DFT results

aminated m-HfO<sub>2</sub>(001) with 3.8 bridging NH<sub>2</sub>/nm² and 3.8 bridging OH/nm², surface Hf atom (bonded to 5 O and N, and to Cl of the adsorbate; 1.2 Å below the adsorbate-free surface's top heavy atom) beside the adsorbed product of the step N-H* + HfCl4 → N-HfCl3* + HCl, adsorbed at an areal density of 0.95/nm²
functional: PBEsol ΔSCF on r²SCAN+rVV10 geometries
remark: its lab check passed, but had no case like this; the surface is metastable, as it has a lower form; the product may have lower forms; less sure for a transition metal in a compound
Hf 4f7/2 CLS relative to the substrate component: -0.21 eV

low-cristobalite SiO<sub>2</sub> (101) facet terminated by single silanols at 4.9/nm², Hf atom (in C6H17HfN2O; bonded to O and 2 N, and to 2 O of the surface) of the adsorbed product of the step O-Hf(NEtMe)3* + H2O → O-Hf(NEtMe)2(OH)* + HNEtMe (earlier: Hf(NEtMe)4 binds at O-H and loses NEtMe as HNEtMe), adsorbed at an areal density of 0.61/nm²
functional: HSE06 ΔSCF on r²SCAN+rVV10 geometries
remark: not checked against measurements; the product may have lower forms; less sure for a transition metal in a compound
Hf 4f7/2 core-level shift (CLS) referenced to Hf coordinated by 4 N in the free Hf(NEtMe)4 molecule: 1.03 eV